{"formula": "MgZnO₂", "sg": "R3̄m", "case": "Cl_O defect", "xc": "HSE06", "transition level ε(+/0) measured from the VBM [eV]": 4.45, "transition level ε(+/0) measured down from the CBM [eV]": 0.02}
{"formula": "wurtzite ZnO", "sg": "P63mc", "case": "(11-20) surface, ending in ZnO over ZnO", "xc": "r²SCAN", "shift of the outer Zn atoms toward the vacuum, relative to the slab midplane [Å]": -0.23, "shift of the outer O atoms toward the vacuum, relative to the slab midplane [Å]": 0.00}
{"formula": "tetragonal germanium dioxide", "case": "Al_Ge-As_Ge complex", "xc": "PBE0", "complex binding energy (energy released on pairing) for Al_Ge⁻ + As_Ge⁺ → (Al_Ge–As_Ge)⁰ [eV]": 0.45}
{"formula": "pseudobrookite-type magnesium dititanate", "case": "V_Mg defect, in the growth that favours it most", "xc": "r2SCAN with HSE06 band edges", "formation energy (EF = Eg/2) [eV]": 2.32}
{"formula": "cadmium telluride (CdTe)", "case": "diffusion of interstitial fluorine, zinc-blende, singly negative", "xc": "RPA+ on HSE06's orbitals", "remark": "this method missed its lab check", "activation energy for 3D migration [eV]": 0.97}
{"formula": "LaAlO3", "sg": "R-3c", "case": "V migration by the interstitial mechanism, rhombohedral, charge +2, unpaired electrons: 3", "xc": "r²SCAN", "migration barrier height along [1 2 1̄] [eV]": 0.85, "upper-bound migration barrier for 3D percolation [eV]": 0.93}
{"formula": "Ca3Sn2O7", "sg": "Cmc21", "case": "(110) surface, ending in O (out of CaO) over Ca (out of CaO) and SnO2", "xc": "r²SCAN", "surface formation energy [J/m2]": 1.30}
{"formula": "C20H12Cd3N14S6", "sg": "P-1", "case": "(001) surface, ending in S (out of NS) over 2 H (out of H2N), C, 2 C, N (out of H2N), CN, H, N (out of NS) and Cd, from the bulk band edges", "xc": "r2SCAN+rVV10", "E_vac − E_CBM [eV]": 4.09}